{"formula": "Lu2CuO4", "sg": "I4/mmm", "xc": "r2SCAN+U", "formation energy [eV atom⁻¹]": -2.97}
{"formula": "magnesium hafnium nitride (Mg2HfN2)", "sg": "R-3m, No. 166", "xc": "r2SCAN+rVV10", "formation energy [eV atom⁻¹]": -1.33}
{"formula": "SrCu2Ge2", "sg": "I4/mmm", "xc": "r2SCAN+rVV10", "formation energy [eV atom⁻¹]": -0.42}
{"formula": "radium hafnium titanium oxide (Ra6Hf5TiO18)", "sg": "C2/m, No. 12", "xc": "r2SCAN", "formation energy [eV atom⁻¹]": -3.52}
{"formula": "bismuth scandium oxide (BiScO3)", "sg": "R-3, No. 148", "xc": "r2SCAN", "formation energy [eV atom⁻¹]": -2.48}
{"formula": "Ba3HN4Re", "sg": "I4/mcm, No. 140", "xc": "r2SCAN", "formation energy [eV atom⁻¹]": -1.00}
{"formula": "barium tin germanide (BaSnGe)", "sg": "Pnma, No. 62", "xc": "r2SCAN", "formation energy [eV atom⁻¹]": -0.59}
{"formula": "cobalt tantalum rhenium oxide (CoTaRe2O5)", "sg": "Pm, No. 6", "xc": "r2SCAN+U", "formation energy [eV atom⁻¹]": -1.50}
{"formula": "hafnium chloride (HfCl2)", "sg": "P63/mmc, No. 194", "xc": "HSE06+D3", "formation energy [eV atom⁻¹]": -1.79}
{"formula": "Li5Ag4Sb3", "sg": "P3m1", "xc": "r2SCAN", "formation energy [eV atom⁻¹]": -0.40}
{"formula": "zirconium tantalum nitride (Zr7TaN8)", "sg": "Fm-3m, No. 225", "xc": "r2SCAN", "formation energy [eV atom⁻¹]": -1.82}
{"formula": "Mg2Cu3Zn", "sg": "P63/mmc", "xc": "r2SCAN", "formation energy [eV atom⁻¹]": -0.17}
{"formula": "As8Se3Si6", "sg": "P31m, No. 157", "xc": "r2SCAN+D4", "formation energy [eV atom⁻¹]": -0.17}
{"formula": "Fe-Ni compound Fe2Ni", "sg": "Cmcm, No. 63", "xc": "r2SCAN", "formation energy [eV atom⁻¹]": -0.04}
{"formula": "GeSbScTe4", "sg": "Pnma, No. 62", "xc": "r2SCAN", "formation energy [eV atom⁻¹]": -0.54}
{"formula": "zinc nickel manganese fluoride (ZnNiMnF6)", "sg": "P42nm, No. 102", "xc": "r2SCAN+U", "formation energy [eV atom⁻¹]": -2.62}
{"formula": "potassium zinc gallium phosphide (K4ZnGa12P10)", "sg": "I-43m, No. 217", "xc": "r2SCAN", "formation energy [eV atom⁻¹]": -0.48}
{"formula": "strontium magnesium gallium nitride (SrMg2Ga2N4)", "sg": "P4/m, No. 83", "xc": "r2SCANh", "formation energy [eV atom⁻¹]": -0.84}
{"formula": "CK7N2", "sg": "P-3m1, No. 164", "xc": "r2SCAN", "formation energy [eV atom⁻¹]": -0.26}
{"formula": "half-Heusler FeSbTi", "xc": "r2SCAN", "formation energy [eV atom⁻¹]": -0.36}
{"formula": "CaGeN3NaSr", "sg": "C2/m, No. 12", "xc": "r2SCANh", "formation energy [eV atom⁻¹]": -0.70}
{"formula": "LiNbO3-type GeO3Zn", "xc": "r2SCAN", "formation energy [eV atom⁻¹]": -1.69}
{"formula": "Cs2NiGaO4", "sg": "I-4", "xc": "r2SCAN+U", "formation energy [eV atom⁻¹]": -1.58}
{"formula": "vanadium sulfide (VS)", "sg": "P63/mmc, No. 194", "observed": "formation enthalpy = -188 kJ/mol (B8, 298 K)", "xc": "r2SCAN+rVV10", "formation energy [eV atom⁻¹]": -1.34}